clean Si(001)-(2×1) surface with rebonded SB step edges, reaction SiH3CH3(g) → SiH2CH3* + H* (dissociative adsorption) at two neighbouring rebonded atoms at a step's foot (bare Si and bare Si), 4.73 nm² cell; RPBE//r2SCAN+rVV10 (remark: not checked against measurements; other bonds change too; the steps were kept buckled, though a level form with spins is lower in some methods); adsorption energy before reaction (negative if bound): -0.03 eV
HfO2(-111) (monoclinic, hydroxylated, 2.3 terminal OH nm⁻² + 2.3 bridging OH nm⁻²), N atom (in C2H6HfN; bonded to 2 C and Hf) of the adsorbed product of the step O-H* + (O)2Hf(NMe2)2* → (O)3Hf(NMe2)* + HNMe2 (earlier: Hf(NMe2)4 binds at O-H and loses NMe2 as HNMe2, then the grafted group loses NMe2 as HNMe2 to another O-H), coverage 0.76 per nm²; r2SCAN ΔSCF on r2SCAN+rVV10 geometries (remark: its lab check passed, but had no case like this; the product may have lower forms); core-level N 1s binding energy (from the vacuum level of the adsorbate-free surface, calibrated to one measured line): 402.47 eV
amorphous SiO2 surface with 4.1 OH nm⁻², etch step (*O)3Si(OH) + HF(g) + H2O(g) → (*O)2SiF(OH) + *OH + H2O(g) (HF breaking the Si-O back bond, with H2O as the proton's relay), at a site where one Si atom starts bonded to O at 1.59, O at 1.61, O at 1.64, O at 1.65 Å, 1.45 nm² cell; r2SCAN+rVV10 (remark: not checked against measurements; a better way to the gas may need less; one patch of a glass that a learned potential made; one site of one small amorphous model; the surface is metastable, as it has a lower form); desorption energy of the gaseous product: 0.79 eV
a-HfO2 on a-InGa3Zn2O8, Ga atom (bonded to 4 O at 1.83 to 1.95 Å; 2.5 Å from the defect's centre; 5.1 Å into the amorphous InGa3Zn2O8 from the interface) at an O vacancy (charge 0; 4.1 Å into the amorphous InGa3Zn2O8 from the interface) in a stack; r2SCAN ΔSCF on HSE06 geometries (remark: atoms' shifts narrowly missed their lab check; one small model of the interface; includes a wider rearrangement of the stack); core-level Ga 2p binding-energy shift (relative to the mean line inside the amorphous InGa3Zn2O8 without the defect): 0.24 eV
the gas-phase reaction PtCl2(cod) → PtCl(cod) + Cl, cod: 1,5-cyclooctadiene; ωB97M(2)//PBE0-D3(BJ) (remark: not checked against measurements); bond dissociation enthalpy at 298 K: 362.4 kJ/mol
a Si dangling bond (backed by two C and one N) near the interface of nitrided SiO2 on 4H-SiC(11-20), 0.6 Å into the 4H-SiC from interface 2, total charge 0, reaction: Si-H + H′2 → Si-H′ + HH′; HISS (remark: one path at one site in one model; the same calculation in HSE06 missed its lab check); energy of the initial state relative to the neutral passivated site alone and H2 in the gas: 0.64 eV; energy of the transition state relative to the neutral passivated site alone and H2 in the gas: 2.95 eV; energy of the final state relative to the neutral passivated site alone and H2 in the gas: 0.15 eV
the gas-phase dissociative electron attachment e⁻ + IrFCl3 → IrCl3 + F⁻; ωB97M-V//ωB97X-D3(BJ) (remark: not checked against measurements); thermochemical threshold energy at 0 K: -0.29 eV
gas-phase reaction AsH2(NHtBu) → AsH + tBuNH2; ωB97M(2)//PBE0-D3(BJ) (remark: not checked against measurements; the products need a change of spin); activation enthalpy at 298 K (one step): 185.5 kJ/mol